Computed values

When Rh adatom at a close-packed Au(100) step is calculated with PBEsol (remark: the adatom is metastable, as it's lower once it enters or rearranges the surface; functionals disagree on its spin), the E_step − E_terrace (adatom at the lower step edge) is -0.266 eV.